Simulation summary

compound  symmetry  system  theory  remark  result
tetragonal Ga₂PSb(110)  I4̄2d, no. 122  12.3 Å thin film  DFT-HSE06  -  theoretical minimum direct band gap 1.817 eV
orthorhombic AgSn₅  Fmmm, no. 69  Cu_Ag defect, substitution level 1/4  rev-vdW-DF2  doubtful: it includes the strain energy of another functional's geometry  substitutional energy 0.13 eV
rhombohedral LaGaO3  R-3c  W substituting for Ga, 1 in 8  DFT-r2SCAN  -  total magnetization of the cell 3 Bohr magnetons
tetragonal MgCd₃Po₄  I4̄2m, no. 121  In_Mg defect, substitution level 1/4  DFT-HSE06  doubtful  total magnetization of the cell 1 Bohr magnetons
monoclinic Nb₃B₄  C2/m, no. 12  Cd_Nb defect (7-fold site), substitution level 1/15  DFT-PBEsol  -  DOS near EF (about ±0.4 eV) 0.260 states/eV per atom
InRhBr6  C2  sheet, 1 layer  HSE06+D3  -  theoretical VBM–CBM gap 3.38 eV
In5P3S3  Pm  Pb substituting for In (next to 1 P and 3 S), 1 in 15  r2SCANh  doubtful: a hybrid seldom loses a moment, so this one has probably kept a false state from its start  theoretical maximum gap around the Fermi energy 1.023 eV; theoretical highest occupied to lowest unoccupied eigenvalue gap 0.000 eV; total magnetization of the cell 0.000 Bohr magnetons; highest spin moment of any atom 0.000 Bohr magnetons
Ga2AlP2Sb  Imm2  (010) surface, 12.0 Å film  DFT-HSE06  -  theoretical minimum direct band gap 1.446 eV